formula	space group	system	theory	remark	engineering tensile strain at the peak stress [%]
CoSi2	Fm-3m	fluorite-type structure, in tension along [221], other stresses relaxed	PBEsol	not checked against measurements; the functionals may not fail in the same way	25
zinc monoxide (ZnO)	P63mc, #186	hexagonal wurtzite, tensile loading parallel to [2-1-10], cell otherwise free to deform	RPBE	not checked against measurements	21.2
magnesium monoxide (MgO)	Fm-3m, #225	tensile loading in the [100] direction, uniaxial stress state	RPBE	not checked against measurements; in r2SCAN an instability sets in before the peak	17.5
titanium disilicide (TiSi2)	Fddd, #70	C54, lattice parameters b < a < c, under purely uniaxial tensile stress in the [001] direction	RPBE	not checked against measurements; in r2SCAN an instability sets in before the peak	22.5
moly disilicide (MoSi2)	I4/mmm, #139	C11b, tension ∥ [110], all other σij = 0	RPBE	not checked against measurements; in r2SCAN an instability sets in before the peak	22.5
titanium(III) nitride (TiN)	Fm-3m, #225	tensile loading in the [210] direction, uniaxial stress state	RPBE	not checked against measurements; in r2SCAN an instability sets in before the peak	15
carborundum (SiC)	P63mc, #186	4H, uniaxial tensile stress along [2-1-13]	r2SCAN	not checked against measurements	16.5
lithium metatantalate (LiTaO3)	R3c, #161	LiNbO3-type, uniaxial tension along [10-10], other stress components relaxed	PBEsol	not checked against measurements	9.3